We ran GW (G0W0@PBE) on Ga2SeS (space group P63mc) (-1.5% biaxial strain in the (0001) plane, other dimensions held) and found that its computed band gap is 2.14 eV. We ran r2SCAN on Na2GaAlO4 (space group #7) and found that its computed band gap is 3.94 eV. When cubic ZrO2 (space group #225) is calculated with PW91, the computed band gap is 3.36 eV. As measured, it has a band gap of 5.8 eV (cubic fluorite, indirect). We ran HSE06@PBE on LiPO2 (space group #156) and found that its computed band gap is 2.32 eV. When AlB3As4 (space group #44) (2 GPa) is calculated with PBE+D3(BJ), the computed band gap is 0.00 eV. We ran PBE on InGaO3 II (under biaxial strain of -2% in the (0001) plane) and found that its computed band gap is 1.76 eV. When unstrained InGaO3 (β-Ga2O3 type, C2/m) is measured, the band gap is 3.3 eV (approximate). When 6H-ZnS (under biaxial strain of +1.6% in the (0001) plane) is calculated with PBE, the computed band gap is 2.09 eV. Experiment gives unstrained ZnS (6H, P63mc) a band gap of 3.84 eV. When Hf3SnO8 (space group P2/m) (at 3 GPa) is calculated with GW (G0W0@PBEsol), the computed band gap is 4.73 eV. We ran LDA on 2H-SiC (space group #186) (B4-type starting model) and found that its computed band gap is 2.12 eV. Measurements on SiC (P63mc) find a band gap of 3.3 eV (2H, indirect). When CuAu-ordered GaInP2 (space group P-4m2) (+2.4% biaxial strain in the (001) plane, other dimensions held) is calculated with GLLB-SC, the computed band gap is 1.52 eV. In the lab, unstrained GaInP2 (phase not stated) shows a band gap of 1.8 eV. We ran optB88-vdW on ordered ZrSe0.5Te1.5 (space group #156) (fixed Mo2SeTe3 cell) and found that its computed band gap is 0.00 eV. When rutile SnO2 (relaxed from the rutile structure) is calculated with PBE0@PBE, the computed band gap is 3.48 eV. In experiments on SnO2 (P42/mnm), the band gap is 3.5 eV (n-type electrode). We ran PBEsol on Cu5In (space group #25) and found that its computed band gap is 0.00 eV. When CeRu2Si2 (space group #139) (under biaxial strain of -0.5% in the (001) plane) is calculated with PBEsol, the computed band gap is 0.00 eV. Experimentally, unstrained CeRu2Si2 (tetragonal, I4/mmm) has a band gap of 0 eV (a metal, no gap). When ordered Cd0.5Zn0.5S (space group #156) (under biaxial strain of +1% in the (0001) plane) is calculated with HSE06, the computed band gap is 2.54 eV. We ran GW (G0W0@LDA) on ordered Sc0.5Al0.5N (space group #156) (under biaxial strain of +3% in the (0001) plane) and found that its computed band gap is 3.63 eV.